Calculated properties

When Pca2₁ ZrO₂ with 3.12% Ba on cation sites, compensated by vacancies on 1.56% of O sites (unstressed, disorder represented by a single Zr₃₁BaO₆₃ quasirandom cell) is calculated with r2SCAN (remark: not checked against measurements), the ε∞ (mean) is 5.00.